Formula	System	Method	Remark	Initial-state zinc 1s core-electron binding energy minus its mean value in the film without defects [eV]	Initial-state chemical shift of the Zn 1s XPS binding energy from the same atom's defect-free value [eV]
low-density a-InGaZnO₄ (ρ = 5.53 g/cm³)	Zn atom (bonded to 4 O; to 5 O without the defect; 2.61 Å from the defect) at an O vacancy holding one H (charge +1; as H on metal; the missing O was bonded to 1 In, 1 Ga and 2 Zn; nearest metals Ga at 1.9 Å, Zn at 2.0 Å, In at 2.3 Å, Zn at 2.6 Å and Ga at 3.5 Å)	r²SCAN	not checked against measurements; a learned potential made the glass; without the cell's charged background, about 0.2 eV higher per unit of positive charge; with the core hole its sign may differ	0.26	0.37